DFT results

Calculations on ZrTa3C4 (I4/mmm) with r2SCAN yield a bulk modulus B0 of 312 GPa.
Calculations on orthorhombic Ca₃Bi₂O (Pbam) with r²SCAN+rVV10 yield a bulk modulus B0 of 41 GPa.
With r2SCAN, we obtain for monoclinic YbNbO₄ (C2/c) a bulk modulus B0 of 158 GPa.
With r2SCAN, we obtain for monoclinic Ti₃W (P2₁/m) a bulk modulus B0 of 137 GPa.
With r²SCAN+rVV10, we obtain for CaZn2O3 (Immm) a bulk modulus B0 of 143 GPa.
Calculations on orthorhombic Ba₁₀GdY₄Cu₁₅O₃₅ (Pmmm) with r2SCAN yield a bulk modulus B0 of 127 GPa.
With r2SCAN, we obtain for cubic MnPtSb (F4̄3m) a bulk modulus B0 of 118 GPa.
Calculations on tetragonal K₂SiN₂ (I4̄2d) with r2SCAN yield a bulk modulus B0 of 119 GPa.
Calculations on cubic GeV₄Se₄S₄ (F4̄3m) with r2SCAN yield a bulk modulus B0 of 53 GPa.
Calculations on tetragonal Cs₂VF₅ (P4/mmm) with r²SCAN+U yield a bulk modulus B0 of 25 GPa.
With r2SCAN, we obtain for orthorhombic Sc(CH₃PO₃)F·H₂O (P2₁2₁2₁) a bulk modulus B0 of 23 GPa.
Calculations on orthorhombic BaCo₅P₃ (Cmcm) with r2SCAN yield a bulk modulus B0 of 153 GPa.